At the r2SCAN level, Eu₂TmTaO₆ (space group C2/m) shows a local magnetic moment on Eu excluding the Tm 4f moments of 6.70 μ_B and a local magnetic moment on Ta excluding the Tm 4f moments of 0.04 μ_B.